{"formula": "Hg3 Se2 Te2 Zn1", "sg": "#8", "case": "(010) facet, 4.4 Å thick layer", "xc": "WC", "ionization potential [eV]": 5.26}
{"formula": "Nb1 S4 W1", "sg": "#8", "case": "ultrathin sheet, layer count 1", "xc": "PET-OMat-S (machine-learned potential)", "remark": "doubtful: it includes the strain energy of another functional's geometry", "formation energy [eV per atom]": -0.94}
{"formula": "Hg3 S1 Se1 Te2 Zn1", "sg": "#8", "xc": "Stillinger-Weber (force field)", "mean atomic volume [Å^3/atom]": 28.4}
{"formula": "S4 V1 W1", "sg": "#187", "xc": "PBE+D3(BJ)", "a [Å]": 3.146, "c [Å]": 11.84}
{"formula": "scheelite-type NaO4I", "sg": "I41/a", "xc": "DFT-PBEsol", "calculated lowest direct bandgap [eV]": 1.885}
{"formula": "Al1 Th2", "sg": "#140", "xc": "DFT (r2SCAN)", "mean atomic volume [Å^3/atom]": 28.2}
{"formula": "MnP-type chromium monophosphide", "sg": "#62", "xc": "DFT-PBE", "electronic density of states near the Fermi level (within about 0.2 eV) [states/eV per atom]": 0.826}
{"formula": "γ-yttrium pyrosilicate", "case": "(010) facet, 5.4 Å thick layer", "xc": "HSE06@PBE", "E_vac − E_CBM [eV]": 2.12}
{"formula": "SrCu2O3", "sg": "Cmmm", "xc": "revPBE", "electronic density of states near the Fermi level (within about 0.2 eV) [states/eV per atom]": 0.321}
{"formula": "MgGeN2 (magnesium germanium nitride)", "sg": "#156", "case": "(11-20) facet, 16.0 Å thick layer", "xc": "PBE0@PBE", "ionization potential [eV]": 5.92}
{"formula": "IrO2 (iridium dioxide)", "sg": "#65", "case": "neutral oxygen vacancy (V_{O}) (site 1 of 2), (110) biaxial strain ε = +1%, 24-atom cell, O-rich limit", "xc": "DFT-PBE", "remark": "doubtful: it includes the strain energy of another functional's geometry", "ΔEf [eV]": 3.14}
{"formula": "Cd3Zn3S5Se", "sg": "P3m1", "xc": "hybrid DFT (HSE06)", "calculated widest DOS gap near the Fermi level EF [eV]": 2.356, "calculated E_LUMO − E_HOMO [eV]": 2.356}
{"formula": "Ag1 Al2 Ni1", "sg": "#160", "case": "(11-20) facet, 8.6 Å thick layer", "xc": "MACE-MPA-0 (machine-learned potential)", "surface energy per unit area [J/m^2]": 1.06}
{"formula": "Cd1 Mg3 Te6 Zn2", "sg": "#157", "xc": "TPSS", "average electron effective mass [mₑ]": 0.13}
{"formula": "Fe1 Mn1 Ni1", "sg": "#156", "case": "(11-20) facet, 3.6 Å thick layer", "xc": "DFT-PBEsol", "remark": "doubtful", "average nearest-neighbor distance [Å]": 2.235, "slab thickness between the outermost nuclei [Å]": 2.310, "shortest interatomic distance [Å]": 2.122}
{"formula": "Cd4TeSe2S", "sg": "P-42m", "xc": "Stillinger-Weber (force field)", "transverse elastic wave velocity in the polycrystal [km/s]": 2.291, "Debye characteristic temperature from elastic data [K]": 248.5}